1. surface-fluorinated monoclinic ZrO<sub>2</sub>(-111) (F coverage: 18.0 atoms/nm²), reaction Zr* + 4 F* + H2O(g) → Zr vacancy + ZrF3(OH)(g) + HF(g) at a top Zr atom (originally bonded to 6 F; already out on the surface, 6.4 Å from its lattice site), rebuilt surface, 1.33 nm² simulation cell: HSE06-D3(BJ)//r2SCAN+rVV10 (remark: r2SCAN+rVV10 missed its lab check on which materials etch; the surface has many rebuilt forms, and lower ones may exist; the surface is metastable, as it has a lower form) overall ΔE per removed atom 2.94 eV
2. bulk solid phase of SnF<sub>4</sub> [I4/mmm], etch reaction SnF4(s) + 2 NH3(g) → SnF4(NH3)2(g): rev-vdW-DF2//r2SCAN+rVV10 (remark: only r2SCAN+rVV10 has a lab check's verdict) overall ΔE per removed atom -0.77 eV
3. (-111) facet of HfF<sub>4</sub>, reaction Hf* + 4 F* + 2 H(Me2amd)(g) → Hf vacancy + HfF2(Me2amd)2(g) + 2 HF(g) (Me2amd = N,N'-dimethylacetamidinate) at a top Hf atom (originally bonded to 6 F), A = 1.78 nm² per surface cell: HSE06-D3(BJ)//r2SCAN+rVV10 (remark: r2SCAN+rVV10 missed its lab check on which materials etch) overall ΔE per removed atom 3.32 eV
4. α-AlF<sub>3</sub>(01-12) at the hexacoordinated surface site, reaction Al* + 3 F* + TMEDA(g) → Al vacancy + AlF3(TMEDA)(g) (TMEDA = tetramethylethylenediamine) at a top Al atom (originally bonded to 6 F), A = 1.92 nm² per surface cell: HSE06-D3(BJ)//r2SCAN+rVV10 (remark: not checked against measurements) overall ΔE per removed atom 3.19 eV
5. fluorinated β-Ga2O3(010), with 11.6 F per nm², reaction Ga* + 3 F* + 2 THF(g) → Ga vacancy + GaF3(THF)2(g) at a top Ga atom (originally bonded to 3 F and 2 O), 1.37 nm² cell: r2SCAN+rVV10 (remark: not checked against measurements; the surface is metastable, as it has a lower form) overall ΔE per removed atom 2.57 eV
6. (110) facet of ZnF<sub>2</sub>, reaction Zn* + 2 F* + 2 Hdmae(g) → Zn vacancy + Zn(dmae)2(g) + 2 HF(g) (dmae = 2-dimethylaminoethoxide) at a top Zn atom (originally bonded to 5 F), A = 1.65 nm² per surface cell: RPBE//r2SCAN+rVV10 (remark: r2SCAN+rVV10 missed its lab check on which materials etch) overall ΔE per removed atom 2.15 eV
7. (111) facet of BaF<sub>2</sub>, reaction Ba* + 2 F* + HCl(g) → Ba vacancy + BaFCl(g) + HF(g) at a top Ba atom (originally bonded to 7 F), A = 1.48 nm² per surface cell: HSE06-D3(BJ)//r2SCAN+rVV10 (remark: r2SCAN+rVV10 missed its lab check on which materials etch) overall ΔE per removed atom 5.52 eV
8. (-111) face of β-ZrF<sub>4</sub>, reaction Zr* + 4 F* + 3 HCOOH(g) → Zr vacancy + ZrF(HCOO)3(g) + 3 HF(g) at a top Zr atom (originally bonded to 6 F), A = 1.80 nm² per surface cell: ωB97M-V//r2SCAN+rVV10 (remark: r2SCAN+rVV10 missed its lab check on which materials etch) overall ΔE per removed atom 3.20 eV